crystal; system; theory; remark; -1/-2 trap level above the valence band edge of 4H-SiC [eV]
Ti on Si's site with added H near the interface of nitrided SiO2 on the polar faces of 4H-SiC; 3.1 Å inside 4H-SiC at interface 1 with nitrided SiO₂ (Si face, (0001)); TASK; "one site in one model; one charge is only metastable; its depth differs with its charge; not checked against measurements"; 3.01